DFT results

Q: What does HSE06 give for SrO2 [C2/c]?
A: The computed minimum direct energy gap is 5.356 eV.

Q: What does r²SCAN give for La1 Mg1 Sn1 [P4/nmm]?
A: The c-axis resistivity–mean free path product is 31.77 10⁻¹⁶ Ω m².